Simulation summary

| Formula | Space group | Theory | Wavenumber of the lowest-lying optical phonon at the Brillouin zone centre (negative if imaginary) [1/cm] |
|---|---|---|---|
| Ti4GeC2S | P-6m2 | PET-OMat-S (machine-learned potential) | 111.6 |